DFT results

When the aqueous cleavage of the Hf-N bond of Hf(OH)3-NHHf(OH)3 (a cluster model of the oxidised surface of a nitride of Hf) by HF with H3O⁺ (3 further explicit waters, etchant at 1 mol/L, its parts already together, a path on which the metal first binds the new group) is calculated with r²SCAN-D4/SMD//B3LYP-D4 (remark: this method missed its lab check; the metal has fewer neighbors than in many solids, so may react far more easily than its film; the metal may hold too few waters; ωB97M-V's barriers on metals are below measured ones; forms with a further bridge, which can be much lower, were left out), the log10 of the Eyring rate per bond in s⁻¹ (25 °C, 1 mol/L of preassociated etchant) is 2.9. We ran B2GP-PLYP-D3(BJ)//ωB97X-D3(BJ) on the gas-phase dissociative ionization e⁻ + Mn(CF3)(CO)4 → Mn(CO)4 + CF3⁺ + 2 e⁻ (remark: not checked against measurements; a ground state's spin is unsure; spin-contaminated) and found that its thermochemical threshold energy at 0 K is 11.98 eV. We ran PBEsol on grain-boundary F in fcc Al, S11 (113)[1-10] symmetric tilt boundary (A = 0.93 nm² per solute) (remark: only its sign in r2SCAN was checked against measurements) and found that its Rice-Wang change in the work of separation per solute atom (negative if embrittling) (solute at its most stable site on either fracture surface) is -1.48 eV. When the reaction SiH4* + F* → SiH3* + HF* on Si-terminated PtSi(011) (axes b < a < c) precovered with 5.1 F per nm² (simulation cell of 1.58 nm² in the surface plane) is calculated with r²SCAN+rVV10//rev-vdW-DF2 (remark: the same calculation in rev-vdW-DF2 missed its lab check on clean surfaces' barriers; it may split as it lands; the surface itself rearranges; the barrier may be too high, as the path starts above the reactants' lowest state), the activation barrier from the separately adsorbed reactants is 2.07 eV. We ran r2SCAN on In at the Ir(111)/TiN(111) coincidence interface with Ti-terminated TiN (1 solute per 1.02 nm², 16:13 surface unit cell match, twist angle 13.9°, TiN strain 0.8% and 0.8%) (remark: not checked against measurements; an idealized interface, with no sites tried inside the TiN; the conductor would break within itself first) and found that its free-surface segregation energy from a substitutional site in bulk Ir (negative if bound) (solute on the Ir fracture surface) is -2.21 eV. When F diffusion in bulk fcc Rh is calculated with RPBE (remark: the same calculation in r2SCAN missed its lab check), the activation energy including any defect formation is 2.32 eV. We ran r²SCAN+rVV10 on rescaled rev-vdW-DF2 geometries on outward hopping of F at the Si termination of TaSi2(10-12) (5 F adatoms per cell (4.9 per nm²), the least tightly bound one going from its lowest-energy absorbed state 2.15–4.3 Å deep to the lowest-energy one up to 2.15 Å deep, the rest staying on the surface) (remark: not checked against measurements; a host atom moved far off its site; a lower route may have been missed; the saddle leads to a state with a displaced host atom; not the effective barrier, as the route passes a lower minimum that would trap the atom) and found that its energy of the saddle point relative to the starting site (without zero-point energy) is 0.88 eV. When a Zn atom (with a share of the trapped electrons; neighbours O at 1.93, 1.98 and 2.05 Å; nearest metal In at 2.63 Å; 2.48 Å from the defect) at interstitial H (charge -1; as a hydroxyl; nearest metals Zn at 2.5 Å, Zn at 2.5 Å, In at 2.6 Å, In at 2.9 Å and In at 3.1 Å) in amorphous In-Zn oxide (In:Zn = 1:1) is calculated with r2SCAN (remark: a learned potential made the glass; it may ionize in a larger cell; metals trap two of the electrons, and in HSE06 such forms are almost never as stable as charge +1; includes a lasting rearrangement of the glass), the gain of s electrons in the atom's sphere (relative to the same atom without the defect) is 0.06. When the ligand transfer F* + Sn(acac)2 → acac* + SnF(acac), which hands acac to a top Hf atom (originally bonded to 6 F) on HfF4(100) facet (lateral cell area of 1.52 nm²) is calculated with rev-vdW-DF2//r²SCAN+rVV10 (remark: not checked against measurements), the adsorption energy before reaction (negative if bound) is -1.64 eV, the reaction energy (from the separated reactants to the separated products) is -1.18 eV, the reaction energy (from the separated reactants to the adsorbed products, before desorption) is -1.28 eV, the desorption energy of the gaseous product is 0.11 eV and the reaction energy (from the separated reactants to the separated products, in the surface's lowest form found) is -1.26 eV. We ran HSE06 on manganese at an interstitial site (Mn_i) in Zn4SeS3 (P-43m) (chemically ordered alloy) (remark: a lower state may be missing; less sure for a partly filled d or f shell; the host's gap may be too narrow; this method missed its lab check) and found that its transition level above valence band (+2/+1) is 2.16 eV and its transition level below conduction band (+2/+1) is 0.87 eV. When substitutional cobalt on the indium site (Co_In) in c-In2O3 (6-fold O-coordinated In site, mean distance 2.18 Å, total magnetic moment 3 μB for q = +1 and 4 μB for q = 0, metastable configuration for q = +1) is calculated with HSE06, the mass-weighted displacement ΔQ between the charge states (+1/0) is 2.58 amu^½ Å and the largest displacement of an atom between the charge states (+1/0) is 0.24 Å. We ran optB88-vdW//rev-vdW-DF2 on Al(N(CH3)2)3 adsorbed on Al/Ni-terminated NiAl(110) precovered with 3.7 PF3 per nm² (1.64 nm² cell) (remark: the same calculation in rev-vdW-DF2 missed its lab check on clean surfaces; the layer rearranges into a higher form than its reference, and a lower one may exist) and found that its adsorption energy (negative if bound) is -1.63 eV and its change in adsorption energy from the clean surface (positive if weaker) is 1.06 eV.